Relaxed structures from a DFT study of the etch step *Sr + *OH + HI(g) → *Sr-I + H2O(g) (HI turning OH into H2O, with its I going to Sr) on hydroxylated tetragonal SrTiO3(001), SrO-ended, with 3.3 OH that bridge two Sr and 3.3 lattice OH per nm²

They can include metastable forms and reference structures, such as a clean host or a free molecule. Learned potentials proposed many of the starting structures, and made any amorphous part.

A slab (H15IO63Sr24Ti16), relaxed in r2SCAN+rVV10 with the first 52 atoms held:
119
Lattice="11.0046 0 0 0 11.0046 0 0 0 27.5" pbc="T T F"
H 7.202 3.811 6.001
H 1.052 4.454 6.001
H 1.699 9.312 6
H 6.559 9.95 6.001
O 7.132 3.881 6.954
O 1.125 4.382 6.954
O 1.627 9.383 6.953
O 6.628 9.88 6.954
H 2.567 8.441 7.75
H 5.689 10.823 7.749
H 8.071 2.937 7.75
H 0.185 5.322 7.752
O 5.189 0.32 8.47
O 8.568 2.433 8.471
O 10.689 5.822 8.472
O 3.065 7.939 8.47
Sr 2.659 0.046 8.571
O 10.838 0.168 8.592
O 2.918 2.586 8.591
Sr 0.096 2.71 8.569
Sr 5.461 2.849 8.569
Sr 2.797 5.41 8.571
Sr 8.16 5.549 8.572
O 5.336 5.67 8.591
O 8.421 8.091 8.593
Sr 5.598 8.211 8.57
Sr 10.963 8.352 8.569
Sr 8.299 10.91 8.571
O 6.912 4.096 10.231
O 1.341 4.164 10.23
O 1.41 9.598 10.231
O 6.843 9.667 10.232
Ti 10.989 0.018 10.427
O 6.875 1.38 10.446
Ti 2.769 2.735 10.428
O 9.629 4.127 10.438
Ti 5.487 5.519 10.428
O 1.373 6.882 10.445
Ti 8.273 8.237 10.431
O 4.128 9.629 10.438
Ti 5.491 0.014 10.511
O 1.373 1.379 10.488
Ti 8.268 2.739 10.513
O 4.128 4.127 10.488
Ti 10.993 5.516 10.512
O 6.875 6.882 10.488
Ti 2.765 8.243 10.513
O 9.63 9.63 10.49
O 4.135 1.363 10.721
O 9.615 1.387 10.721
O 4.112 6.889 10.72
O 9.636 6.866 10.723
Sr 2.7 0.04 12.436
Sr 0.052 2.718 12.435
Sr 5.465 2.802 12.435
O 2.599 2.904 12.432
O 8.098 2.903 12.431
O 5.659 5.346 12.43
O 0.146 5.352 12.429
Sr 2.783 5.45 12.435
Sr 8.205 5.539 12.436
Sr 5.552 8.209 12.427
Sr 10.968 8.303 12.433
O 2.607 8.417 12.43
O 8.09 8.418 12.43
O 0.159 10.851 12.431
O 5.652 10.852 12.439
Sr 8.298 10.955 12.429
O 9.612 1.384 14.145
O 4.122 6.898 14.144
O 9.635 6.874 14.144
O 4.143 1.361 14.168
Ti 5.498 0 14.335
Ti 11 0.015 14.429
O 1.377 1.38 14.37
O 6.877 1.377 14.438
Ti 2.769 2.735 14.44
Ti 8.269 2.746 14.354
O 4.125 4.127 14.367
O 9.628 4.132 14.409
Ti 5.487 5.508 14.429
Ti 10.985 5.517 14.355
O 1.374 6.882 14.398
O 6.874 6.881 14.375
Ti 2.751 8.233 14.353
Ti 8.27 8.24 14.439
O 4.13 9.634 14.446
O 9.629 9.636 14.372
O 6.911 4.098 14.633
O 1.339 4.166 14.633
O 1.408 9.6 14.633
O 6.843 9.667 14.636
Sr 5.541 8.167 16.247
Sr 2.657 0.047 16.31
O 10.844 0.172 16.267
O 2.914 2.594 16.276
Sr 0.102 2.711 16.311
Sr 5.461 2.852 16.311
Sr 2.789 5.399 16.313
Sr 8.146 5.563 16.326
O 5.328 5.662 16.266
O 8.397 8.116 16.274
Sr 10.949 8.368 16.33
Sr 8.336 10.961 16.253
O 5.211 0.303 16.43
O 8.58 2.459 16.381
O 10.685 5.833 16.381
O 3.039 7.922 16.378
H 8.069 2.951 17.11
H 0.176 5.329 17.109
H 2.556 8.44 17.11
H 5.6 10.905 17.231
O 7.14 3.871 17.892
O 1.102 4.394 17.901
O 1.648 9.375 17.893
H 7.194 3.775 18.844
H 1.745 9.318 18.845
H 1.039 4.46 18.855
I 6.714 9.767 19.022

A slab (H15IO63Sr24Ti16), relaxed in r2SCAN+rVV10 with the first 52 atoms held:
119
Lattice="11.0046 0 0 0 11.0046 0 0 0 27.5" pbc="T T F"
H 7.202 3.811 6.001
H 1.052 4.454 6.001
H 1.699 9.312 6
H 6.559 9.95 6.001
O 7.132 3.881 6.954
O 1.125 4.382 6.954
O 1.627 9.383 6.953
O 6.628 9.88 6.954
H 2.567 8.441 7.75
H 5.689 10.823 7.749
H 8.071 2.937 7.75
H 0.185 5.322 7.752
O 5.189 0.32 8.47
O 8.568 2.433 8.471
O 10.689 5.822 8.472
O 3.065 7.939 8.47
Sr 2.659 0.046 8.571
O 10.838 0.168 8.592
O 2.918 2.586 8.591
Sr 0.096 2.71 8.569
Sr 5.461 2.849 8.569
Sr 2.797 5.41 8.571
Sr 8.16 5.549 8.572
O 5.336 5.67 8.591
O 8.421 8.091 8.593
Sr 5.598 8.211 8.57
Sr 10.963 8.352 8.569
Sr 8.299 10.91 8.571
O 6.912 4.096 10.231
O 1.341 4.164 10.23
O 1.41 9.598 10.231
O 6.843 9.667 10.232
Ti 10.989 0.018 10.427
O 6.875 1.38 10.446
Ti 2.769 2.735 10.428
O 9.629 4.127 10.438
Ti 5.487 5.519 10.428
O 1.373 6.882 10.445
Ti 8.273 8.237 10.431
O 4.128 9.629 10.438
Ti 5.491 0.014 10.511
O 1.373 1.379 10.488
Ti 8.268 2.739 10.513
O 4.128 4.127 10.488
Ti 10.993 5.516 10.512
O 6.875 6.882 10.488
Ti 2.765 8.243 10.513
O 9.63 9.63 10.49
O 4.135 1.363 10.721
O 9.615 1.387 10.721
O 4.112 6.889 10.72
O 9.636 6.866 10.723
Sr 2.699 0.037 12.439
Sr 0.048 2.706 12.449
Sr 5.462 2.804 12.423
O 2.588 2.912 12.431
O 8.139 2.876 12.429
O 0.149 5.345 12.434
O 5.63 5.377 12.419
Sr 2.789 5.455 12.434
Sr 8.2 5.544 12.421
Sr 5.55 8.216 12.434
Sr 10.97 8.306 12.441
O 2.615 8.397 12.438
O 8.094 8.418 12.433
O 0.132 10.875 12.439
O 5.656 10.852 12.433
Sr 8.299 10.956 12.449
O 4.141 1.372 14.146
O 9.612 6.843 14.147
O 4.115 6.87 14.191
O 9.581 1.399 14.28
Ti 8.259 2.756 14.322
O 1.365 1.383 14.372
O 6.866 1.398 14.421
Ti 2.757 2.726 14.435
O 4.124 4.126 14.371
O 9.629 4.113 14.438
Ti 0.013 5.515 14.361
Ti 5.5 5.51 14.409
O 1.364 6.888 14.414
O 6.861 6.9 14.373
Ti 2.772 8.245 14.365
Ti 8.283 8.252 14.438
O 4.139 9.619 14.419
O 9.644 9.619 14.371
Ti 5.502 11.003 14.359
Ti 10.999 0.01 14.464
O 6.894 4.13 14.453
O 1.342 4.165 14.646
O 1.426 9.598 14.631
O 6.861 9.683 14.649
Sr 5.474 2.798 16.163
Sr 8.213 5.534 16.162
Sr 2.665 0.036 16.334
O 10.873 0.131 16.271
O 2.906 2.579 16.271
Sr 2.85 5.394 16.31
O 5.467 5.539 16.308
O 8.428 8.097 16.272
Sr 5.617 8.168 16.31
Sr 10.979 8.346 16.334
O 5.193 0.316 16.379
Sr 0.139 2.708 16.403
O 10.692 5.814 16.38
O 3.081 7.923 16.394
Sr 8.309 10.883 16.406
O 8.09 2.898 16.458
H 0.222 5.34 17.107
H 2.597 8.413 17.139
H 5.673 10.791 17.106
H 8.441 2.572 17.314
O 1.196 4.476 17.882
O 1.663 9.352 17.895
O 6.544 9.822 17.881
H 1.025 4.403 18.823
H 6.61 9.987 18.824
H 1.618 9.396 18.851
I 9.436 1.606 19.222
